Simulation summary

Formula	Symmetry	Case	lab value	Theory	Remark	Result
monoclinic Ba3Pb3P4S16	C2/m, monoclinic	-	-	DFT (PBE)	-	CBM effective mass 0.60 m_0
NaLuBiI	P4/mmm	-	-	r²SCAN+rVV10	-	computed energy gap 0.20 eV
ZnTe	F-43m	-1% biaxial strain in the (001) plane	-	bond-order (force field)	-	strain-induced change in total energy 1.185 meV per atom; mean in-plane normal stress in the tension-positive convention -0.704 GPa
rock-salt BaSe	Fm-3m	-	band gap 3.42 eV (NaCl type, single crystal, 2 K, indirect, X conduction band to Γ valence band)	HSE06@PBE	-	computed energy gap 2.73 eV
In4Se3S	P3m1	-	-	PBEsol+D3	-	computed energy gap 0.42 eV
rock-salt MgS	-	-	-	B3LYP	-	computed direct band gap 5.200 eV
rhombohedral BaSrHfZrO6	R-3m, rhombohedral	under uniaxial strain of +2% in the [1-100] direction, other dimensions fixed	-	DFT (PBEsol)	-	avg. NN distance r_NN 2.250 angstrom; shortest bond length from O to its first coordination sphere 2.070 angstrom; longest O–neighbour distance in the first coordination sphere 2.112 angstrom
orthorhombic LiInSeTe	I2_12_12_1, orthorhombic	(001) plane strained biaxially by -0.75%	-	GLLB-SC	-	computed direct band gap 2.516 eV
orthorhombic CoNiAl2	Pmn2_1, orthorhombic	-	-	r²SCAN+rVV10	doubtful: it includes the strain energy of another functional's geometry	ΔH_f -0.42 eV atom⁻¹
orthorhombic WMoO6	Pmma, orthorhombic	-	-	DFT (PBEsol)	doubtful: the gap is so narrow that the bands may be inverted	CBM effective mass 0.21 m_0
hexagonal InGaSSe	P-6m2, hexagonal	(0001) plane strained biaxially by +1.5%	-	PBE+D3(BJ)	-	unit cell dimension a 3.865 angstrom; c-axis lattice parameter 15.93 angstrom; density 4.763 g cm⁻³; avg. NN distance r_NN 2.524 angstrom; shortest bond length from In to its first coordination sphere 2.622 angstrom; longest In–neighbour distance in the first coordination sphere 2.782 angstrom
monoclinic KH2PO3Te	Cm, monoclinic	uniaxially strained by -1.2% along [010]	-	DFT (PBEsol)	doubtful	harmonic average of the effective mass of holes over crystal directions 1.771 m_0
tetragonal Pb2GaSbO6	P4/mmm, tetragonal	(100) plane strained biaxially by +2%	-	r²SCAN+rVV10	-	computed direct band gap 1.472 eV
hexagonal Zr2TaC	P6_3/mmc, hexagonal	-	-	DFT (PBE)	-	density of states within about 0.2 eV of the Fermi energy 0.911 states/eV per atom
trigonal WMoSSe3	P3m1, trigonal	-	-	GFN1-xTB (tight binding)	-	V/N 18.7 Å³ per atom
GeSi3	R3m	+2% biaxial strain in the (0001) plane	-	Tersoff (force field)	-	wavenumber of the lowest-lying optical phonon at the Brillouin zone centre (negative if imaginary) 139.3 cm⁻¹